DFT results

tetragonal scandium nickel borocarbide [I4/mmm], (100) surface, film thickness 8.4 Å by SevenNet-0 (machine-learned potential) → surface energy 1.7 J/m²
Ta3Mo8 [C2/m], (001) surface, 11.9 Å film by EAM (force field) → surface energy 2.8 J/m²
tetragonal Zr-Co-Pt compound Zr4CoPt [P4/mcc], (101) surface, film thickness 8.3 Å by HSE12+SOC (remark: doubtful: it includes the strain energy of another functional's geometry) → surface energy 1.8 J/m²
orthorhombic thorium chromium sulfide ThCrS3 [Pnma], (001) surface, film thickness 11.7 Å by HSE06 (remark: not the ground state; doubtful: it includes the strain energy of another functional's geometry) → surface energy 0.6 J/m²
KCrO2 [P63/mmc], (11-20) surface, 7.6 Å film by r²SCAN+rVV10 (remark: not the ground state; doubtful: it includes the strain energy of another functional's geometry) → surface energy 1.4 J/m²
monoclinic Mg2Si3O8 [C2/m], (110) surface, film thickness 4.7 Å by r²SCAN → surface energy 1.1 J/m²
AgCu5 [Cmmm], (010) surface, 5.5 Å film by EAM (force field) → surface energy 1.5 J/m²
YGe [I41/amd], (001) surface, 16.0 Å film by HSE06 (remark: doubtful: it includes the strain energy of another functional's geometry) → surface energy 1.0 J/m²
hexagonal Sc-Ir-Ga compound Sc3IrGa5 [P-62m], (10-10) surface, film thickness 5.7 Å by HISS (remark: doubtful: it includes the strain energy of another functional's geometry) → surface energy 1.7 J/m²
NbW [P4/nmm], (110) surface, 11.2 Å film by PBEsol → surface energy 3.7 J/m²
rammelsbergite (nickel diarsenide), (100) surface, film thickness 9.5 Å by LDA (remark: doubtful: it includes the strain energy of another functional's geometry) → surface energy 1.6 J/m²
YbZnPb [P63mc], (10-10) surface, 16.3 Å film by MACE-MPA-0 (machine-learned potential) → surface energy 0.8 J/m²
Sc2IrCo [Fm-3m], (110) surface, 8.9 Å film by PBEsol → surface energy 2.0 J/m²
tetragonal Mo-Ru-Cu compound Mo2RuCu [P4mm], (110) surface, film thickness 4.5 Å by PBEsol → surface energy 2.1 J/m²
tetragonal Pt-Pd-Ag compound PtPd5Ag4 [P4/mmm], (110) surface, film thickness 7.9 Å by r²SCAN → surface energy 1.4 J/m²
CoCu5Sn6 [R-3], (11-20) surface, 7.0 Å film by PET-OMat-S (machine-learned potential) → surface energy 0.8 J/m²
tetragonal Y-Au-Bi compound Y2Au2Bi [P4/mbm], (101) surface, film thickness 10.3 Å by PET-OMat-S (machine-learned potential) → surface energy 0.9 J/m²
rhombohedral Ta-Mo compound Ta2Mo5 [R-3m], (10-11) surface, film thickness 7.6 Å by EAM (force field) → surface energy 2.8 J/m²
hexagonal Mo-Co compound MoCo2 [P63/mmc], (10-10) surface, film thickness 4.0 Å by PBEsol → surface energy 3.1 J/m²
rhombohedral titanium rhodium carbide Ti2RhC [R-3m], (11-20) surface, film thickness 8.9 Å by AM05 (remark: doubtful: it includes the strain energy of another functional's geometry) → surface energy 2.7 J/m²
ZrSSe [Pnma], (010) surface, 7.7 Å film by revTPSS (remark: doubtful: it includes the strain energy of another functional's geometry) → surface energy 0.7 J/m²
HgBi2 [P-3m1], (10-10) surface, 11.7 Å film by PBEsol → surface energy 0.4 J/m²
orthorhombic zirconium gold carbide Zr2AuC [Cmcm], (100) surface, film thickness 4.9 Å by r²SCAN → surface energy 2.3 J/m²
monoclinic rubidium lithium lead oxide Rb2Li2PbO4 [C2/m], (010) surface, film thickness 6.9 Å by LDA (remark: doubtful: it includes the strain energy of another functional's geometry) → surface energy 1.1 J/m²